First-principles data

* adsorbate-free cubic-phase TaN(100) with structural distortion, surface Ta atom (bonded to 5 N, and to Si of the adsorbate; 0.5 Å below the adsorbate-free surface's top heavy atom) beside intact adsorbed SiHCl3, at a coverage of 0.65/nm²: RPBE ΔSCF on r2SCAN+rVV10 geometries (remark: its lab check passed, but had no case like this; the thin slab distorts; the surface is metastable, as it has a lower form; partly dissociated, with a bond stretched by over 18%; the slab is probably too thin, so it may be 0.4 eV off; its calibration, in a metal, may not carry over; at best metastable, as a reacted form is lower) Ta 4f7/2 binding energy (referenced to the Fermi level, calibrated to one measured line) 23.58 eV
* clean (110) surface of tantalum, surface Ta atom (bonded to 10 Ta, and to Cl and Hf of the adsorbate; 0.1 Å below the adsorbate-free surface's top heavy atom; one of 2 alike) beside intact adsorbed HfCl4, at a coverage of 0.81/nm²: PBEsol ΔSCF on r2SCAN+rVV10 geometries (remark: its lab check passed, but had no case like this; partly dissociated, with a bond stretched by over 18%) Ta 4f7/2 binding energy (referenced to the Fermi level, calibrated to one measured line) 21.69 eV, EB(Ta 4f7/2) − EB(substrate Ta 4f7/2) 0.13 eV